DFT results

| formula | symmetry | system | functional | remark | result | expt. |
|---|---|---|---|---|---|---|
| MoW<sub>4</sub> | Fmmm | - | PET-OMAD-S (machine-learned potential) | - | volume 15.6 Å^3/atom | - |
| TiO<sub>2</sub>-II | - | Cl<sub>O</sub> defect, site fraction 1/16 | SevenNet-0 (machine-learned potential) | - | substitution energy 3.23 eV | - |
| Ga2AlB2N5 | Imm2 | C substituting for N (next to 2 B), 1 in 25 | hybrid DFT (HSE06) | - | calculated largest gap near E<sub>F</sub> 2.111 eV; calculated energy gap between occupied and unoccupied states 1.784 eV; cell spin magnetic moment 1 μ_B; largest local spin magnetic moment μ<sub>spin</sub> 0.300 μ_B | - |
| Sc4InGa2AlN8 | Cm | - | WC | - | E<sub>form</sub> -1.40 eV atom⁻¹ | - |
| CaNa<sub>2</sub>OF<sub>2</sub> | P4/mmm | Ag<sub>Ca</sub> defect, +1% biaxial strain in the (001) plane (indexed on the ordered cell), 1 in 4 | DFT (PBEsol) | - | largest local spin magnetic moment μ<sub>spin</sub> 0.434 μ_B | - |
| SnGeO<sub>4</sub> (110) surface | I4<sub>1</sub>md | 9.2 Å thin film | HSE06@PBE | - | calculated minimum direct band gap 3.377 eV | - |
| GaBP2 | P-4m2 | (100) surface, 5.3 Å film | DFT (PBE) | - | average distance from each atom to its closest neighbor 2.126 Å; slab thickness between the outermost nuclei 4.348 Å; minimum atomic pair distance r<sub>min</sub> 1.925 Å | - |
| Ag9Ga2Sn | P-3m1 | - | DFT (LDA) | - | density of states within about 0.4 eV of the Fermi energy 0.316 states/eV per atom | - |
| NaI | R-3m | - | HSE06@PBE | - | calculated energy band gap 4.65 eV | NaI (Fm-3m): band gap 5.8 eV |
| Pd<sub>6</sub>Pt<sub>2</sub>SiGe<sub>7</sub> | Cm | - | DFT (PBE) | doubtful: it includes the strain energy of another functional's geometry | E<sub>form</sub> -0.47 eV atom⁻¹ | - |
| SeS (001) surface | P4/mmm | 11.0 Å thin film | vdW-DF2 | - | calculated energy band gap 0.00 eV | - |
| FeBi<sub>2</sub>ScO<sub>6</sub> | R3 | neutral Vac<sub>Bi</sub> defect (site 2 of 2), 30-atom supercell, elemental reference states | DFT (PBEsol) | not the ground state; doubtful: the cell may not be fully relaxed | E<sub>form</sub> 3.85 eV | - |
| SnZrS2Se2 | P3m1 | neutral Sn-on-Se antisite (next to 3 Sn), 24-atom cell, from the pure elements | DFT (LDA) | doubtful: it includes the strain energy of another functional's geometry | E<sub>form</sub> 1.29 eV | - |
| Al<sub>2</sub>GaSb<sub>2</sub>As | Cm | Sn<sub>Al</sub> defect, site fraction 1/10 | DFT (PBE) | doubtful | substitution energy 0.85 eV | - |
| SiGe | C2/m | - | DFT (PBE) | - | volume 22.0 Å^3/atom | - |
| TiVO4 | P-421m | (100) surface, 6.8 Å film | MACE-MPA-0 (machine-learned potential) | - | surface energy per unit area 0.66 J/m^2 | - |